r2SCAN+rVV10 predicts that Te3 Y1 Zr1 in C2/m, no. 12 has a unscreened plasma energy of free electrons of 2.87 eV, a least unscreened plasma energy over polarisations of 2.12 eV, a lowest plasmon of 16.42 eV, a sunlight absorbed by an opaque piece of 64 %, a daylight through a 10 nm film of 40 % and a width of hyperbolic range of 0.00 eV.
r2SCAN+rVV10 predicts that Sb1 Te5 Y5 in C2/m, no. 12 has a unscreened plasma energy of free electrons of 3.39 eV, a least unscreened plasma energy over polarisations of 2.97 eV, a lowest plasmon of 1.27 eV, a width of clear window above plasmon of 0.36 eV, a sunlight absorbed by an opaque piece of 66 % and a daylight through a 10 nm film of 64 %.
r2SCAN gives MgPdZn4 in F-43m a unscreened plasma energy of free electrons of 3.99 eV, a lowest plasmon of 13.04 eV, an interband onset of 0.49 eV, a sunlight absorbed by an opaque piece of 40 %, a daylight through a 10 nm film of 13 % and a mean interband ε2 from 800 to 2500 nm of 30.
r2SCAN predicts that Al2 Sc2 Y1 in P4/mbm, no. 127 has a unscreened plasma energy of free electrons of 2.78 eV, a least unscreened plasma energy over polarisations of 2.33 eV, a lowest plasmon of 13.73 eV, a plasmonic quality −ε1/ε2 at 633 nm of 0.26, a sunlight absorbed by an opaque piece of 44 % and a daylight through a 10 nm film of 41 %.
r2SCAN predicts that Al1 Nb1 Pt2 in P4/mmm, no. 123 has a unscreened plasma energy of free electrons of 5.72 eV, a least unscreened plasma energy over polarisations of 4.94 eV, a lowest plasmon of 17.05 eV, a plasmonic quality −ε1/ε2 at 633 nm of 0.13, a sunlight absorbed by an opaque piece of 40 % and a daylight through a 10 nm film of 30 %.
r2SCAN gives Er1 In1 Pd1 in P-62m, no. 189 a unscreened plasma energy of free electrons of 3.93 eV, a least unscreened plasma energy over polarisations of 3.08 eV, a plasmonic quality −ε1/ε2 at 633 nm of 0.06, a sunlight absorbed by an opaque piece of 44 %, a daylight through a 10 nm film of 28 % and a mean interband ε2 from 800 to 2500 nm of 28.
r2SCAN predicts that Al2 Au5 Y1 in Immm, no. 71 has a unscreened plasma energy of free electrons of 5.23 eV, a least unscreened plasma energy over polarisations of 4.34 eV, a lowest plasmon of 10.63 eV, a plasmonic quality −ε1/ε2 at 633 nm of 0.97, a sunlight absorbed by an opaque piece of 31 % and a daylight through a 10 nm film of 32 %.
r2SCAN predicts that Bi1 Mg5 in Pmmn, no. 59 has a unscreened plasma energy of free electrons of 5.41 eV, a least unscreened plasma energy over polarisations of 4.97 eV, a lowest plasmon of 11.75 eV, a plasmonic quality −ε1/ε2 at 633 nm of 1.1, a sunlight absorbed by an opaque piece of 20 % and a daylight through a 10 nm film of 19 %.
r2SCAN predicts that Al4 Co1 in Cmmm, no. 65 has a unscreened plasma energy of free electrons of 4.72 eV, a least unscreened plasma energy over polarisations of 3.73 eV, a lowest plasmon of 17.10 eV, a plasmonic quality −ε1/ε2 at 633 nm of 0.05, a sunlight absorbed by an opaque piece of 41 % and a daylight through a 10 nm film of 16 %.
r2SCAN gives Ba1 Ge2 Ni4 Sr1 in P-6m2, no. 187 a unscreened plasma energy of free electrons of 5.01 eV, a least unscreened plasma energy over polarisations of 0.72 eV, a lowest plasmon of 11.59 eV, a plasmonic quality −ε1/ε2 at 633 nm of 0.03, a sunlight absorbed by an opaque piece of 45 % and a daylight through a 10 nm film of 38 %.
r2SCAN+rVV10 predicts that Ag2 Cl5 Cs2 in P4/mmm, no. 123 has a unscreened plasma energy of free electrons of 2.31 eV, a least unscreened plasma energy over polarisations of 0.12 eV, a lowest plasmon of 1.50 eV, an interband onset of 0.38 eV, a width of clear window above plasmon of 0.18 eV and a sunlight absorbed by an opaque piece of 76 %.
r2SCAN gives Ag3 Pd1 in Pmmn, no. 59 a unscreened plasma energy of free electrons of 6.98 eV, a least unscreened plasma energy over polarisations of 6.89 eV, a plasmonic quality −ε1/ε2 at 633 nm of 0.65, a sunlight absorbed by an opaque piece of 29 %, a daylight through a 10 nm film of 39 % and a width of hyperbolic range of 0.00 eV.
r2SCAN predicts that Ni1 Ru1 Sc1 Si2 in I-4m2, no. 119 has a unscreened plasma energy of free electrons of 4.21 eV, a least unscreened plasma energy over polarisations of 3.69 eV, a lowest plasmon of 18.87 eV, a plasmonic quality −ε1/ε2 at 633 nm of 0.32, a sunlight absorbed by an opaque piece of 43 % and a daylight through a 10 nm film of 33 %.
r2SCAN gives Au2 Sn2 Zn3 in P6$_{3}$/mmc, no. 194 a unscreened plasma energy of free electrons of 5.75 eV, a least unscreened plasma energy over polarisations of 5.64 eV, a lowest plasmon of 13.47 eV, a plasmonic quality −ε1/ε2 at 633 nm of 0.46, a sunlight absorbed by an opaque piece of 28 % and a daylight through a 10 nm film of 14 %.
r2SCAN predicts that Al8 Ca3 Y1 in R3m, no. 160 has a unscreened plasma energy of free electrons of 4.79 eV, a least unscreened plasma energy over polarisations of 4.56 eV, a lowest plasmon of 13.52 eV, a plasmonic quality −ε1/ε2 at 633 nm of 0.02, a sunlight absorbed by an opaque piece of 36 % and a daylight through a 10 nm film of 20 %.
r2SCAN predicts that As1 Ba2 Ga1 Pt6 in R-3m, no. 166 has a unscreened plasma energy of free electrons of 2.43 eV, a least unscreened plasma energy over polarisations of 1.32 eV, a lowest plasmon of 11.43 eV, a sunlight absorbed by an opaque piece of 48 %, a daylight through a 10 nm film of 27 % and a width of hyperbolic range of 0.00 eV.